[PBEsol] NiPd2Sn4 in #166: energy of formation = -0.40 eV/atom
[LDA] Cu2LiS4V in #111: energy of formation = -0.86 eV/atom
[LDA] AuB2Ti2 in #65 (remark: doubtful: it includes the strain energy of another functional's geometry): energy of formation = -0.82 eV/atom
[LDA] ordered In0.5Ga0.5BN2 in #121 (remark: doubtful: it includes the strain energy of another functional's geometry): energy of formation = -0.50 eV/atom
[LDA] In4N2PAs in Pmm2: energy of formation = -0.02 eV/atom
[PBEsol] AlAs in #136: energy of formation = -0.37 eV/atom; vs experiment: AlAs (zincblende, F-43m): formation enthalpy = -116.3 kJ/mol (300 K)
[r2SCAN] Cu3Mo3Rh2 in #38 (remark: doubtful: it includes the strain energy of another functional's geometry): energy of formation = 0.19 eV/atom
[RPA@r2SCAN] F2HfTe in #160: energy of formation = -2.50 eV/atom
[r2SCAN+rVV10] ordered BeSn0.5Si0.5As2 in #82: energy of formation = -0.26 eV/atom
[MACE-MPA-0 (machine-learned potential)] BaMg3Te4 in #221: energy of formation = -0.87 eV/atom
[BLYP] RuRhP in F-43m: energy of formation = -0.40 eV/atom
[r2SCAN] Th3P4-type N4Ti3 in #220: energy of formation = -1.48 eV/atom
[HSE06] Sb3Sc4Se in #65: energy of formation = -1.30 eV/atom
[LDA] Ge3Si5 in P-43m: energy of formation = 0.02 eV/atom
[LDA] ScCu2 in P6/mmm: energy of formation = -0.21 eV/atom
[LDA] ordered CaSn0.5Ge0.5Cl4 in #2 (remark: doubtful: it includes the strain energy of another functional's geometry): energy of formation = -1.81 eV/atom
[AM05] ordered In0.75Ga0.25P0.75Sb0.25 in #6: energy of formation = -0.15 eV/atom
[PBEsol] CoIn4Ni3 in #229: energy of formation = -0.07 eV/atom
[PBEsol] In3Pd2Pt in #164: energy of formation = -0.49 eV/atom
[SCAN] GeLiNbOs in #216: energy of formation = -0.53 eV/atom
[r2SCAN] Y2MoO6 in I-42m: energy of formation = -3.14 eV/atom
[PBEsol] ordered Hg0.5Zn0.5Se0.5Te0.5 in #160: energy of formation = -0.29 eV/atom
[AM05] Ni3Si in #194: energy of formation = -0.54 eV/atom; vs experiment: Ni3Si (Pm-3m): formation enthalpy = -149.1 kJ/mol (298 K)
[r2SCAN] AgInSeTe in R3m: energy of formation = -0.39 eV/atom
[r2SCAN] Pb3SnSe3S in Cm: energy of formation = -0.61 eV/atom
[HSE06] BaLaNbO6Zn in #1: energy of formation = -2.83 eV/atom
[PBEsol] Br4I2Na2Te in #12: energy of formation = -0.96 eV/atom
[mBEEF] Cd3SnTe4 in #121 (remark: doubtful: it includes the strain energy of another functional's geometry): energy of formation = -0.39 eV/atom
[LDA] Cl2Cu3IN in #6: energy of formation = -0.22 eV/atom
[vdW-DF-C09] AuLaSTe in #166: energy of formation = -1.21 eV/atom
[LDA] Cl6Cs2LiSc in #225: energy of formation = -2.32 eV/atom
[optB88-vdW] AgBi2CuIn2 in #22: energy of formation = 0.08 eV/atom